{"formula": "Tl3AsS4", "sg": "Pnma", "measured": "band gap = 1.8 eV", "xc": "hybrid DFT (HSE06)", "calculated direct band gap [eV]": 2.71}
{"formula": "Sr3Cu2Sc2O5S2", "sg": "I4/mmm", "measured": "band gap = 3.14 eV (undoped)", "xc": "DFT (PBEsol)", "calculated direct band gap [eV]": 1.84}
{"formula": "SbSBr", "sg": "Pnma", "measured": "band gap = 2.2 eV (single crystal, photoconductivity spectrum)", "xc": "DFT (PBE)", "calculated direct band gap [eV]": 1.72}
{"formula": "orthorhombic EuF3", "xc": "B3LYP", "calculated direct band gap [eV]": 4.73}